According to GGA-PBEsol, WReO6 (P4/mmm) (+1.5% biaxial strain in the (110) plane) has an electronic density of states near the Fermi level (within about 0.2 eV) of 0.176 states/eV per atom.